First-principles data

Q: What does PBE give for Hf3Zr2C5 in R-3m (+1% uniaxial strain along [0001])?
A: The density of states N(E) averaged over approximately EF ± 0.2 eV is 0.143 states/eV per atom, the strain energy per atom is 1.646 meV atom⁻¹ and the stress along the uniaxial loading direction (positive for tension) is 4.205 GPa.

Q: What does TPSS give for VW2Si6 in C2/m?
A: The density of states N(E) averaged over approximately EF ± 0.2 eV is 0.306 states/eV per atom.

Q: What does PBEsol give for AgInTe2 in R-3m, No. 166?
A: The density of states N(E) averaged over approximately EF ± 0.2 eV is 0.545 states/eV per atom, the ⟨vF⟩ is 6.414 10⁵ m/s, the G_Hill is 23.58 GPa, the Hill-averaged Young's modulus is 62.81 GPa, the E − E(I-42d) is 50.90 meV atom⁻¹ and the ν_VRH is 0.332.

Task: estimate the r²SCAN result for RuMoN2 in R-3m, No. 166 (at a pressure of 8 GPa).
Answer: density of states N(E) averaged over approximately EF ± 0.2 eV 0.701 states/eV per atom and ⟨vF⟩ 4.564 10⁵ m/s

Task: estimate the PBE result for Zr4TaC5 in I4/mmm (-1.6% uniaxial strain along [100]).
Answer: density of states N(E) averaged over approximately EF ± 0.2 eV 0.200 states/eV per atom

Q: What does r²SCAN give for WCu in P4/mmm, No. 123?
A: The density of states N(E) averaged over approximately EF ± 0.2 eV is 0.774 states/eV per atom and the ⟨vF⟩ is 4.932 10⁵ m/s.

Q: What does PBEsol give for MnFePd6 in Fm-3m, No. 225?
A: The density of states N(E) averaged over approximately EF ± 0.2 eV is 0.809 states/eV per atom, the spin polarization near the Fermi level is -15.95 % and the maximum atom-resolved spin moment is 3.682 Bohr magnetons.

Task: estimate the PBEsol result for BAlNSb in Pmm2, No. 25.
Answer: density of states N(E) averaged over approximately EF ± 0.2 eV 0.270 states/eV per atom and ⟨vF⟩ 6.763 10⁵ m/s

Task: estimate the PBE+SOC result for TaMo in Cmmm.
Answer: density of states N(E) averaged over approximately EF ± 0.2 eV 0.716 states/eV per atom and ⟨vF⟩ 6.450 10⁵ m/s

Q: What does LDA give for ZrNb2MoN4 in P-3m1, No. 164 ((11-20) biaxial strain, ε = +1%)?
A: The density of states N(E) averaged over approximately EF ± 0.2 eV is 0.366 states/eV per atom.

Task: estimate the PBE result for NiAgAl2 in R3m, No. 160.
Answer: density of states N(E) averaged over approximately EF ± 0.2 eV 0.498 states/eV per atom and ⟨vF⟩ 5.261 10⁵ m/s

Task: estimate the LDA result for PbGe in F-43m, No. 216 (uniaxial strain ∥ [111]: +0.8%).
Answer: density of states N(E) averaged over approximately EF ± 0.2 eV 0.166 states/eV per atom, ⟨vF⟩ 8.340 10⁵ m/s, strain energy per atom 0.462 meV atom⁻¹ and stress along the uniaxial loading direction (positive for tension) 0.607 GPa

Task: estimate the PW91 result for B2 RuSi (remark: doubtful).
Answer: density of states N(E) averaged over approximately EF ± 0.2 eV 0.142 states/eV per atom

Q: What does LDA give for IrPtCoAl3 in P4mm, No. 99 (uniaxial strain ∥ [100]: +0.8%)?
A: The density of states N(E) averaged over approximately EF ± 0.2 eV is 0.406 states/eV per atom.

Q: What does LDA give for ZnGeN2 in P-6m2, No. 187 (at a pressure of 12 GPa)?
A: The density of states N(E) averaged over approximately EF ± 0.2 eV is 0.274 states/eV per atom and the ⟨vF⟩ is 4.294 10⁵ m/s.

Task: estimate the PBE result for NiAg in Cmmm, No. 65 (remark: doubtful).
Answer: density of states N(E) averaged over approximately EF ± 0.2 eV 1.165 states/eV per atom and spin polarization near the Fermi level -61.68 %

Q: What does LAK give for CrNbCSi in R3m, No. 160?
A: The density of states N(E) averaged over approximately EF ± 0.2 eV is 0.387 states/eV per atom, the ⟨vF⟩ is 4.846 10⁵ m/s, the spin polarization near the Fermi level is -12.47 % and the maximum atom-resolved spin moment is 2.184 Bohr magnetons.

Task: estimate the LAK result for Mn3FeGe4 in R3 (at 2 GPa).
Answer: density of states N(E) averaged over approximately EF ± 0.2 eV 0.456 states/eV per atom, spin polarization near the Fermi level -4.00 % and maximum atom-resolved spin moment 2.833 Bohr magnetons

Q: What does PBEsol give for CuAl2 in I4/mmm (+2.4% biaxial strain in the (001) plane, other dimensions held)?
A: The density of states N(E) averaged over approximately EF ± 0.2 eV is 0.366 states/eV per atom, the ⟨vF⟩ is 11.37 10⁵ m/s, the strain energy per atom is 11.89 meV atom⁻¹ and the mean in-plane stress (negative in compression) is 5.283 GPa.

Q: What does PBE give for NaPtInPb in F-43m, No. 216?
A: The density of states N(E) averaged over approximately EF ± 0.2 eV is 0.342 states/eV per atom and the ⟨vF⟩ is 8.694 10⁵ m/s.

Q: What does PBE give for HfNiGe2 in Pmc21 (+1.5% biaxial strain in the (001) plane, other dimensions held)?
A: The density of states N(E) averaged over approximately EF ± 0.2 eV is 0.572 states/eV per atom, the strain energy per atom is 5.791 meV atom⁻¹ and the mean in-plane stress (negative in compression) is 3.636 GPa.

Task: estimate the LDA result for Ge2Sn in P-3m1.
Answer: density of states N(E) averaged over approximately EF ± 0.2 eV 0.053 states/eV per atom

Q: What does PBEsol give for a 2D slab of TaSe2 (in the unit cell of TaS2)?
A: The density of states N(E) averaged over approximately EF ± 0.2 eV is 0.617 states/eV per atom.

Q: What does PBE give for NaAgH2O2 in Pm, No. 6?
A: The density of states N(E) averaged over approximately EF ± 0.2 eV is 0.044 states/eV per atom.